## Te2O3F2 (P-1)
r2SCAN+rVV10 results
m$_e$* at 39° from b: 0.66 m_e
m$_e$* at 28° from the ab-plane normal: 0.90 m_e
effective electron mass at 38° to the a direction: 1.6 m_e

## BaSbSn (P$\bar{6}$m2, No. 187)
r2SCAN+rVV10 results
Sn–Sb nearest-neighbor distance: 2.97 Å
Ba–Sb nearest-neighbor distance: 3.79 Å

## beta-cadmium diphosphide
r2SCAN + spin-orbit coupling results
hole-band spin splitting: 22 meV
spin splitting Δ$_{CB}$: 2 meV

## Ac$_2$BiK$_3$O$_6$ (C2/m, No. 12)
r²SCAN results
bismuth electric field gradient (V$_{zz}$): -0.52 ×10²¹ V/m²
(V$_{xx}$ − V$_{yy}$)/V$_{zz}$ at the Bi site: 0.70
magnitude of the Bi quadrupole coupling constant: 5.32 MHz
Bi NQR frequency ν$_{NQR}$ (highest line): 0.850 MHz
actinium electric field gradient (V$_{zz}$): 42.2 ×10²¹ V/m²
(V$_{xx}$ − V$_{yy}$)/V$_{zz}$ at the Ac site: 0.03

## indium monofluoride (Aem2, No. 39)
r2SCAN+rVV10 shifted to the HSE06 gap results
calculated absorption threshold measured from the band-gap energy: 0.76 eV
direct absorption onset at α = 10 μm⁻¹: 2.48 eV
direct contribution to the absorption coefficient at 589 nm: 0.00 per μm
photovoltaic efficiency limit of a 0.5 μm film from direct optical transitions: 9.7 %

## Ca2Zn7Ga (P-4m2)
r²SCAN results
interband part of Im ε(ω) at a photon energy of 0.5 eV: 67
interband part of Im ε(ω) at a photon energy of 0.75 eV: 41
interband part of Im ε(ω) at a photon energy of 1 eV: 23
interband part of Im ε(ω) at a photon energy of 1.25 eV: 21
interband part of Im ε(ω) at a photon energy of 1.5 eV: 18
interband part of Im ε(ω) at a photon energy of 2 eV: 15

## Ag$_3$Sc (Pm$\bar{3}$n, No. 223)
r²SCAN results
volume-normalized absorption cross section of a small nanosphere in water (400–700 nm): 18 μm²/μm³
volume-normalized absorption cross section of a small nanosphere in water (700–1350 nm): 2.3 μm²/μm³

## Li2Ge3Br8 (C2/m)
r2SCAN+rVV10 results
m$_e$*: 0.51 m_e